First-principles data

DFT-r2SCAN gives Cu_i at the core of the undissociated screw dislocation in ZnSe [F-43m] (b = 1/2⟨110⟩, line direction ⟨110⟩, lowest-energy core structure found, one defect per 16.0 Å of line) a shortest interatomic distance to Cu at the core in charge state +1 of 2.26 Å, a Löwdin Q(Cu), core site, charge state +1 of 0.47 e, a core-centre distance of the minimum-energy site, charge +1 of 4.2 Å and an excess Voronoi cell volume in the defect-free core at its preferred segregation site (charge state +1) of -0.8 %.